Computed values

At the PET-OMat-S (machine-learned potential) level, Mn$_{2}$Hg$_{2}$SeTe$_{3}$ (P3m1) shows an elastic modulus C$_{44}$ of 10.78 GPa, a polycrystalline Poisson's ratio ν (Hill average) of 0.352, a longitudinal wave velocity of the polycrystalline aggregate of 2.890 km s⁻¹, a polycrystalline transverse sound velocity of 1.380 km s⁻¹ and an elastic-constant Debye temperature T$_{D}$ of 144.2 K.
At the HSE level, Li$_{2}$BaSiS$_{3}$Se (P1) shows a calculated minimum direct band gap of 3.464 eV and a median photon energy hν for optical transitions of 7.644 eV.
According to EAM (force field), Cu$_{5}$Co (P2/m) has an atomic volume of 11.7 Å³/atom.
According to MACE-MPA-0 (machine-learned potential), RbInHf2O6 (P4/mmm) has a modulus of rigidity (Hill average) of 68.55 GPa, an aggregate Young's modulus Y (VRH) of 174.1 GPa, an elastic modulus C$_{11}$ of 249.4 GPa, an elastic modulus C$_{12}$ of 74.38 GPa, an elastic modulus C$_{13}$ of 45.96 GPa and an elastic modulus C$_{33}$ of 302.8 GPa.
At the PET-OMat-S (machine-learned potential) level, Al$_{2}$Au$_{6}$Ni$_{3}$Ir (P3m1) shows an atomic volume of 16.3 Å³/atom.
At the HISS level, Sn$_{3}$CuAgAu$_{7}$ (Imm2) (-2.4% uniaxial deformation along [010]) shows a calculated E$_{gap}$ of 0.00 eV.
At the LDA (VWN) level, Pb$_{2}$SrTe$_{3}$ (P-3m1) shows a calculated minimum direct band gap of 1.124 eV.
At the DFT-LDA level, Rh$_{3}$Ta (P6$_{3}$/mmc) (remark: doubtful: it includes the strain energy of another functional's geometry) shows a formation energy from the elements of -0.59 eV atom⁻¹.